Calculated properties

reaction YCl3(OH2)(g) + e⁻ → YCl2(OH2)(g) + Cl⁻(g) by CCSD(T)//ωB97X-D3(BJ) (remark: not checked against measurements) → 0 K thermochemical threshold energy 2.08 eV
the gas-phase dissociative ionization e⁻ + NbCl5(NH3) → NbCl4(NH3) + Cl⁺ + 2 e⁻ by ωB97M-V//ωB97X-D3(BJ) (remark: not checked against measurements) → 0 K thermochemical threshold energy 15.79 eV
neutral loss of CO on electron ionization of gaseous Ru(CO)2(N2) (products: Ru(CO)(N2)⁺ + CO + 2 e⁻) by CCSD(T)//ωB97X-D3(BJ) (remark: not checked against measurements; a large triples correction) → 0 K thermochemical threshold energy 9.26 eV
electron-attachment-induced fragmentation of vapor-phase HfHCl3 into HfHCl2⁻ and neutral Cl by r2SCAN-D4//ωB97X-D3(BJ) (remark: not checked against measurements) → 0 K thermochemical threshold energy 4.38 eV
gas-phase ion-pair formation e⁻ + GeCl2(NMe2)2 → GeCl2(NMe2)⁻ + NMe2⁺ + e⁻ by PBE0-D3(BJ)//ωB97X-D3(BJ) (remark: not checked against measurements; a ground state's spin is unsure; the ion is taken intact, though it has a lower isomer) → 0 K thermochemical threshold energy 8.60 eV
dissociative electron ionisation of an isolated WBr molecule (products: W, Br⁺, 2 e⁻) by PBE0-D3(BJ)//ωB97X-D3(BJ) (remark: not checked against measurements; includes a large, rough spin-orbit shift; a ground state's spin is unsure) → 0 K thermochemical threshold energy 15.33 eV
gas-phase ion-pair formation e⁻ + Hhfac → CF3CCHC(O)CF3⁺ (rearranged) + OH⁻ + e⁻, parent molecule: hexafluoroacetylacetone (enol) by B2GP-PLYP-D3(BJ)//ωB97X-D3(BJ) (remark: not checked against measurements) → 0 K thermochemical threshold energy 11.82 eV
gas-phase dissociative ionization e⁻ + Zr(NMe2) → Zr + NMe2⁺ + 2 e⁻ by r2SCAN-D4//ωB97X-D3(BJ) (remark: not checked against measurements; a ground state's spin is unsure; an atom's spin-orbit lowering may be too small; the ion is taken intact, though it has a lower isomer) → 0 K thermochemical threshold energy 12.02 eV
gas-phase dissociative ionization e⁻ + ReO3Me → ReO2Me⁺ + O + 2 e⁻ by r2SCAN-D4//ωB97X-D3(BJ) (remark: not checked against measurements) → 0 K thermochemical threshold energy 15.63 eV
the gas-phase ion-pair formation e⁻ + Ru(allyl)Cl(CO) → Ru(allyl)(CO)⁺ + Cl⁻ + e⁻ by PBE0-D3(BJ)//ωB97X-D3(BJ) (remark: not checked against measurements) → 0 K thermochemical threshold energy 7.46 eV
gas-phase dissociative electron attachment e⁻ + SnMe3(NHMe) → SnMe2(NHMe) + CH3⁻ by B2GP-PLYP-D3(BJ)//ωB97X-D3(BJ) (remark: not checked against measurements) → 0 K thermochemical threshold energy 2.82 eV
the gas-phase dissociative electron attachment e⁻ + 4-NCC6H4NH2 → C6H6N (SMILES Nc1cc[c]cc1) + CN⁻, parent molecule: 4-aminobenzonitrile by PBE0-D3(BJ)//ωB97X-D3(BJ) (remark: not checked against measurements) → 0 K thermochemical threshold energy 2.19 eV